First-principles data

Crystal; Case; Theory; Remark; F–In stretching force constant for the 2 nearest In atoms among the neighbors of F and of its initial site [eV/Å²]; Radial force constant for the 3rd to 4th shortest F–In contacts (counting In atoms neighbouring F or its unrelaxed site) [eV/Å²]
zinc-blende AsIn; F-on-As substitution (F_{As}), neutral, F relaxed off the site, like an interstitial beside a vacancy; GGA-PBEsol; "the host's gap nearly or wholly closes in this functional; rough, as an atom is too loosely held to be harmonic"; 3.0; -0.2